DFT results

TiZrSrBaO6 [Pmm2, No. 25] by SevenNet-0 (machine-learned potential) (remark: doubtful: the cell and its end members may not have kept one structure) -> energy of mixing ΔE_mix (reference states: BaSrTi2O6 and BaSrZr2O6, both in space group Pmm2) 15.09 meV per atom